| Compound | Symmetry | Method | Result |
|---|---|---|---|
| tetragonal U₂RhC₂ | I4/mmm | r²SCAN | mean Bader charge (U) 1.83 e; mean Bader charge (Rh) -0.57 e; mean Bader charge (C) -1.55 e |
| monoclinic TlCoScCl₆ | C2 | r2SCAN+U+rVV10 | mean Bader charge (Tl) 0.80 e; mean Bader charge (Co) 1.28 e; mean Bader charge (Sc) 2.02 e; mean Bader charge (Cl) -0.68 e |